Crystal & Space group & Functional & Calculated smallest direct gap [eV] \\
\hline
monoclinic ordered In$_{0.25}$Ga$_{0.75}$P$_{0.75}$As$_{0.25}$ & Cm & LDA & 0.718 \\